Computed values

Crystal, Symmetry, Case, Method, Result
Ta2Nb2ZrMoN6, "P-6, No. 174", -, DFT-LDA, formation energy -1.71 eV per atom
zinc-blende GaAs, F-43m, -1% uniaxial strain along [111], GFN1-xTB (tight binding), lowest optical phonon at the zone centre (negative if imaginary) 213.6 cm⁻¹
indium(II) telluride (InTe), -, 2D form, DFT (PBE), ionization potential 5.41 eV
KNaNiF4, "Fmm2, No. 42", +2% isotropic strain within the (110) plane, r2SCAN meta-GGA, volume 14.1 Å³ per atom